formula  case  functional  remark  solution energy (taking up wurtzite BeO and giving off monoclinic HfO2) [eV per Be]
a free-standing (101) film of 6 cation layers cut from tetragonal (P42/nmc) HfO2  indexed on a 3.6 × 3.6 × 5.2 Å cell, bare, doped with 1 Be for Hf and 1 O vacancy per 45 Å² cell, dopants in the middle layers  one-shot HSE06 on r2SCAN+rVV10 orbitals and geometries  not checked against measurements; the doped film is only metastable  2.906